Computed values

Crystal & Case & Theory & Remark & Result \\
\hline
elementary step CH$_3$CH$_2$CH* + * → CH$_3$CH$_2$C* + H* on Ir(100) & - & harmonic transition-state theory on RPBE//rev-vdW-DF2 & - & log10 of the forward rate constant in s⁻¹ at 200 °C 12.1; log10 of the forward rate constant in s⁻¹ at 300 °C 12.2; log10 of the forward rate constant in s⁻¹ at 400 °C 12.4; log10 of the reverse rate coefficient in s⁻¹ per surface site at 300 °C, for unit coverages of the reacting species 4.9 \\
decomposition of Al(CH$_3$)ClF* to AlClF* + CH$_3$* on D0₂₃-structured (I4/mmm) ZrAl$_3$(110) with Al termination & - & harmonic transition-state theory on rev-vdW-DF2 & this method missed its lab check on barriers & log10 of the forward rate constant in s⁻¹ at 200 °C 8.5; log10 of the forward rate constant in s⁻¹ at 300 °C 9.2; log10 of the forward rate constant in s⁻¹ at 400 °C 9.6; log10 of the reverse rate coefficient in s⁻¹ per surface site at 300 °C, for unit coverages of the reacting species 12.2; log10 of the fraction of gas-phase collisions with the surface that lead to reaction at 300 °C 0.0 \\
the reaction Rh(acac)(CO)2* + O* → Rh(CO)2* + CH3C(O)2CHC(CH3)O* on Rh(100) & acac: acetylacetonate & harmonic transition-state theory on RPBE//rev-vdW-DF2 & only an estimate, as no saddle converged & base-10 logarithm of the per-site forward rate constant in s⁻¹ at 200 °C and unit coverages -13.6; base-10 logarithm of the per-site forward rate constant in s⁻¹ at 300 °C and unit coverages -9.0; base-10 logarithm of the per-site forward rate constant in s⁻¹ at 400 °C and unit coverages -5.7; log10 of the reverse rate coefficient in s⁻¹ per surface site at 300 °C, for unit coverages of the reacting species -4.1 \\
elementary step Al(CH$_3$)I$_2$* + * → Al(CH$_3$)I* + I* on Mo(110) & - & harmonic transition-state theory on rev-vdW-DF2 & this method missed its lab check on barriers; a bond is so stretched that an adsorbate may be little more than its pieces; a pose with a barely broken bond is lower & log10 of the forward rate constant in s⁻¹ at 200 °C 10.7; log10 of the forward rate constant in s⁻¹ at 300 °C 11.0; log10 of the forward rate constant in s⁻¹ at 400 °C 11.2 \\